1. (11-20) MoRuN2 surface in P63/mmc, No. 194, film thickness 5.7 Å: r²SCAN+rVV10 (remark: doubtful: it includes the strain energy of another functional's geometry) surface energy 2.30 J/m²
2. SnO in Pmn21, sheet, 4 layers: DFT-LDA electron affinity 3.58 eV [experimental value: SnO (P4/nmm): electron affinity 3.8 eV (printed film about 4 nm thick, UPS)]